Computed values

Ag₂Br₆CaCd [R3̄, No. 148], temperature: 300; PET-OMAD, anharmonic (SCPH) (on a structure that the potential relaxed and DFT didn't); static ω_min in the supercell (SCPH, ML potential, T = 300 K) 17 cm-1; static frequency of the softest cell-doubling mode at 300 K (SCPH, machine-learned potential) 23 cm-1; SCPH anharmonicity score at 300 K computed with a machine-learned interatomic potential 0.44; F_vib(300 K, SCPH, MLIP) -73.7 meV atom⁻¹; onset temperature of phonon stability (SCPH, ML potential) 0.0 K
As₂Li₂Sn [Cmc2₁, No. 36], gap: own, wavelength: 589, thickness: 500; r2SCAN; calculated absorption onset relative to the band gap 0.29 eV; calculated Kane energy at the minimum direct band gap 0.00 eV
UIrGa5 [P4/mmm]; r2SCAN; volumetric mass density 10.23 g/cm³; ΔE vs. competing phases -73 meV atom⁻¹; cohesive energy per atom 4.36 eV per atom; DOS at the Fermi level 0.18 per eV per atom
AlO₄W [C2/m, No. 12]; r²SCAN+D4 with independent particles and r²SCAN+D4's gap, where absorption reaches 1 per μm (remark: by direct transitions alone, 0.11 eV above the indirect gap); photon energy at which the absorption coefficient reaches 1 μm⁻¹ 1.53 eV